First-principles data

Formula, Space group, Method, Remark, top zone-centre optical mode [cm^-1]
MgRuSn2O6, "C2/m, No. 12", DFT (r2SCAN), doubtful: it relaxed to a cell whose proportions differ from the given one's by over 8%; without LO-TO splitting, 664
Sr2ScSbO6, "C2/m, No. 12", MACE-MPA-0 (machine-learned potential), without LO-TO splitting, 733